Task: estimate the GW (G0W0 from r²SCAN) result for Sr4Al6O12Te sodalite.
Answer: calculated E_g 4.99 eV